| Crystal | Functional | Remark | Result |
|---|---|---|---|
| BAs(001) covered by MoSi$_{2}$ | r²SCAN | - | interface energy 1.42 J/m² |
| P-3m1 Sb2Te(0001) on P6322 BaAl2O4(0001) | r2SCAN+rVV10 with HSE06 band edges | this method failed a lab check: a barrier's change between two metals on one substrate | electron barrier 3.22 eV; hole barrier 2.42 eV |
| Ba$_{0.5}$Ca$_{0.5}$ZrO$_{3}$/KTaO$_{3}$ interface grown on Ba$_{0.5}$Ca$_{0.5}$ZrO$_{3}$(001) | a dielectric-dependent hybrid with spin–orbit coupling | - | hole barrier from the first layer into the second -0.489 eV; calculated first layer's gap 5.555 eV; calculated second layer's gap 3.529 eV |
| AlAs(001) covered by Au$_{3}$Cu | r2SCAN with HSE06 band edges | this method failed its lab check | electron barrier 1.09 eV; hole barrier 0.91 eV |
| ScIn3 on diamond(111) | r²SCAN | - | interface energy 2.44 J/m² |
| Si(111) covered by ScAg | r2SCAN with HSE06 band edges | this method failed its lab check | electron barrier 0.20 eV; hole barrier 0.91 eV |
| 3C-SiC(110) covered by MoIr$_{3}$ | r²SCAN | - | interface energy 2.11 J/m² |
| LaYO$_{3}$(110) [Pnma] contacted by LaB$_{6}$(111) [Pm-3m] | r2SCAN+rVV10 with HSE06 band edges | this method failed a lab check: a barrier's change between two metals on one substrate | electron barrier 2.75 eV; hole barrier 3.61 eV |
| In(110) [I4/mmm]/Cr$_{3}$C(001) [Pnma] interface | r2SCAN+rVV10 | - | work of separation 3.00 J/m²; shortest distance across 2.65 Å; contact potential -0.28 eV |
| Fm-3m ZrN(100) on Pna21 ZnSiN2(010) | r2SCAN+rVV10 with HSE06 band edges | this method failed a lab check: a barrier's change between two metals on one substrate | electron barrier 2.38 eV; hole barrier 2.50 eV |
| I4/mcm SrS2(112) on P42/mnm GeO2(100) | r2SCAN+rVV10 | - | work of separation 0.81 J/m²; shortest distance across 2.38 Å; interface dipole -1.65 eV |
| Mo$_{3}$La/a-SiO$_{2}$ gate stack | r²SCAN | a learned potential made the glass | effective work function 3.263 eV; work function of the parted electrode 2.598 eV |
| 4H-SiC covered by a-Y$_{0.6}$B$_{0.4}$O$_{1.29}$N$_{0.14}$ | r²SCAN | a learned potential made the glass | insulator density 4.180 g/cm³; insulator's optical permittivity 3.450 |
| Ru(0001)–Sr-terminated SrHfO$_{3}$(010) (orthorhombic perovskite type) interface | r2SCAN+rVV10 with HSE06 band edges | - | electron barrier 2.43 eV |
| amorphous Si0.8Ge0.2O1.71N0.19 on 4H-SiC | r2SCAN with hybrid band edges | a learned potential made the glass | hole barrier 2.531 eV |
| In$_{0.75}$Al$_{0.25}$As$_{0.1875}$P$_{0.8125}$/InGaAs (In content 37.5%) interface grown on InP(001) | HSE06 with spin–orbit coupling | - | electron barrier from the first layer into the second -0.528 eV; hole barrier from the first layer into the second -0.474 eV; calculated first layer's gap 1.605 eV; calculated second layer's gap 0.602 eV |
| C2/c Y2SiO5(10-1) on P-6m2 InSe(0001) | r2SCAN+rVV10 with HSE06 band edges | - | valence offset (film less substrate) -2.42 eV; conduction offset (film less substrate) 3.04 eV |
| Ba$_{3}$W$_{2}$O$_{9}$(01-12) [R-3c]/ZrO$_{2}$(100) [P4$_{2}$/nmc] heterointerface | r2SCAN+rVV10 with HSE06 band edges | - | valence offset (film less substrate) -0.49 eV; conduction offset (film less substrate) -1.25 eV |
| P63/mmc AlTi4N3(0001) on P-3m1 Ge2Sb2Te5(0001) | r2SCAN+rVV10 with HSE06 band edges | this method failed a lab check: a barrier's change between two metals on one substrate | electron barrier -0.15 eV; hole barrier 0.48 eV |
| AgGaS$_{2}$(110) [I-42d]/AsS$_{2}$(100) [P2$_{1}$] heterointerface | r2SCAN+rVV10 with HSE06 band edges | - | valence offset (film less substrate) -0.10 eV; conduction offset (film less substrate) 0.12 eV |
| KDyS$_{2}$(0001) [R-3m]/Ba$_{3}$As$_{14}$(010) [P2$_{1}$/c] interface | r2SCAN+rVV10 | - | work of separation 0.22 J/m²; shortest distance across 3.24 Å; interface dipole -2.08 eV |
| InAs covered by a-MgO | dielectric-dependent PBE0 | a learned potential made the glass; this method failed its lab check | calculated insulator gap 5.660 eV |
| MoSi$_{2}$(110)–single-layer BiOBr interface | r2SCAN+rVV10 with HSE06 band edges | this method failed a lab check: a barrier's change between two contacts, against spectra | hole barrier 3.686 eV |
| Ba$_{2}$ZnN$_{2}$(110) [I4/mmm] contacted by CoSi(110) [P2$_{1}$3] | r2SCAN+rVV10 with HSE06 band edges | this method failed a lab check: a barrier's change between two metals on one substrate | electron barrier -0.05 eV; hole barrier 1.23 eV |
| AgInS$_{2}$(101) [I-42d] contacted by Pt$_{2}$Te$_{3}$(0001) [R-3m] | r2SCAN+rVV10 with HSE06 band edges | this method failed a lab check: a barrier's change between two metals on one substrate | electron barrier 0.29 eV; hole barrier 1.17 eV |
| Cu(111) on Pd2Si(11−21) (Fe2P structure) | r2SCAN+rVV10 | - | work of separation 3.05 J/m²; work of adhesion (at most twice the metal's surface energy) 3.05 J/m²; contact angle 50 degrees; spacing 1.88 Å |
| largely disordered Cr$_{3}$Sr/a-Al$_{2}$O$_{3}$ gate stack, interfacial oxygen 2 nm⁻² | r²SCAN | a learned potential made the glass | work function of the parted electrode 2.691 eV; unrelaxed work of separation 3.166 J/m² |
| I4/m Ti5Se4(110) on Pn-3m SiC2N4(100) | r2SCAN+rVV10 | - | shortest distance across 2.01 Å; interface dipole -1.80 eV |
| Si(110) covered by ZrSi, with segregated Sn | r2SCAN with HSE06 band edges | this method failed its lab check | electron barrier 0.38 eV; hole barrier 0.74 eV |
| Sr$_{3}$GeO(100) [Pnma]/ZnTe(110) [F-43m] interface | r2SCAN+rVV10 | - | work of separation 1.21 J/m²; shortest distance across 2.26 Å; interface dipole -2.04 eV |
| crystalline WC on amorphous Al2O3 with 2 O/nm² between them | r2SCAN with HSE06 band edges | a learned potential made the glass; doubtful | hole barrier 3.135 eV |
| I-42d ZnSnP2(100) on P-4m2 AlInP2(001) [zincblende (100)], fit 3 | r2SCAN+rVV10 with HSE06 band edges | not checked against measurements | valence offset (film less substrate) 0.33 eV; conduction offset (film less substrate) -0.14 eV |